Simulation summary

Q: What does PBEsol on HSE06 geometries give for a chromium substitutional on silicon in 4H-SiC (4H polytype, charge -1, spin 3/2, on the quasi-cubic site of Si, about Cs symmetry, nucleus: Si with 4 C at 1.85 to 1.91 Å, 3.12 Å from the atom with the most spin, mean of 2 alike)?
A: The net spin on the atom (in its Voronoi cell) is 0.021 electrons.

Task: estimate the PBEsol result for randomly distributed W vacancies in WAl$_5$ [P6$_3$22, No. 182] (6.2 per 100 lattice sites, or 38% of the W sites).
Answer: density 4.53 g/cm³ and volume change from the perfect crystal with as many sites (uncertain by 0.5 points or more) 0.9 %